BaSiBi2 (P-1, triclinic) by r2SCAN (remark: the magnetic order is undecided) => magnetization M 0.0 μB per atom
Ba3Mo2As4 (C2/m, monoclinic) by r2SCAN => magnetization M 0.0 μB per atom
MgV8O20 (Pm, monoclinic) by r2SCAN+rVV10 => theoretical density 3.53 g/cm3, energy above the convex hull of competing phases 45 meV atom⁻¹, atomisation energy per atom 5.95 eV/atom, electronic DOS g(E_F) 0.24 per eV per atom
Mo3Ag2Si5 (P4/nmm) by r2SCAN => formation energy -0.2 eV/atom
CaV4CoInSi (P4/mbm) by r2SCAN (remark: the magnetic order is undecided) => maximum local moment m_max 2.00 Bohr magnetons, saturation magnetic polarisation J_s 0.16 T, magnitude of the spin polarisation P at the Fermi energy 13 %
ScC3N5 (P-6) by r2SCAN+rVV10 => V/N 15 Å3/atom
NiUO4 (I4_1md, tetragonal) by r2SCAN+U => energy of the lowest non-ferromagnetic order relative to the ferromagnetic state -3 meV per magnetic atom
Li2Pd2H (Cmce, orthorhombic) by PBEsol => magnetization M 0.0 μB per atom
Fe3IrO6 (Ia-3) by r2SCAN => G 66 GPa, E-modulus 181 GPa
K2SrTc2O5F2 (P4/nmm), (001) surface by r2SCAN => surface energy γ 0.2 J/m^2
CaNb4Pd2 (Cmmm, orthorhombic) by PET-MAD, harmonic, on a structure that the potential relaxed and DFT didn't => lowest zone-center optical phonon frequency (MLIP, imaginary shown as negative) 3 cm^-1, MLIP highest zone-center phonon frequency without the non-analytical correction 253 cm^-1, MLIP-predicted frequency of the softest cell-doubling mode (negative for an unstable mode) -37 cm^-1, imaginary soft-mode frequency from an ML potential (most negative value, 0 if none) -37 cm^-1, highest phonon frequency from a machine-learned interatomic potential 267 cm^-1
Rb2PdCr2Te4 (Fmmm, orthorhombic) by HSE06 => mean AM spin splitting at the HSE06 level 0.113 eV